r2SCAN+rVV10 gives interfacial Cl in the Rh(111)/two-layer graphene coincidence supercell (most stable site, one solute atom per 0.81 nm², matched at 13:16 surface cells, rotated by 13.9°, graphene strained by -1.6% and -1.6%) (remark: an idealized interface, with no sites tried inside the graphene) a shortest Cl-Rh distance from the solute of 2.35 Å, a shortest Cl-C distance from the solute of 2.98 Å, a Bader charge of the Cl solute of -0.47 e, a m<sub>Hirshfeld</sub> of the Cl solute of 0.00 Bohr magnetons and a Voronoi volume V<sub>V</sub> of solute Cl of 18.3 Å^3. DFT (r2SCAN) predicts that Cl at the coincidence interface of Rh(111) with O-terminated α-quartz SiO2(0001) (most stable site, one solute atom per 0.81 nm², matched at 13:4 surface cells, rotated by 13.9°, SiO2 strained by -1.5% and -1.5%) (remark: an idealized interface, with no sites tried inside the SiO2; a lower, rearranged form isn't counted) has a shortest Cl-Rh distance from the solute of 2.33 Å, a shortest Cl-O distance from the solute of 2.90 Å, a shortest Cl-Si distance from the solute of 3.19 Å, a Bader charge of the Cl solute of -0.38 e, a m<sub>Hirshfeld</sub> of the Cl solute of 0.00 Bohr magnetons and a Voronoi volume V<sub>V</sub> of solute Cl of 17.3 Å^3. DFT (r2SCAN) gives Cl at the coincidence interface of Rh(111) with β-Si3N4(0001) (most stable site, one solute atom per 1.56 nm², matched at 25:3 surface cells, rotated by 30°, Si3N4 strained by 2% and 2%) (remark: an idealized interface, with no sites tried inside the Si3N4) a shortest Cl-Rh distance from the solute of 2.42 Å, a shortest Cl-N distance from the solute of 3.03 Å, a Bader charge of the Cl solute of -0.42 e and a Voronoi volume V<sub>V</sub> of solute Cl of 15.5 Å^3.